DFT results

Task: estimate the ωB97M-V//r2SCAN+rVV10 result for the reaction Li* + F* + CH4(g) → Li(CH3)* + HF(g) at a top Li atom (originally bonded to 5 F) on (100) facet of LiF (1.18 nm² cell) (remark: not checked against measurements).
Answer: reaction energy of the ligand's uptake 3.57 eV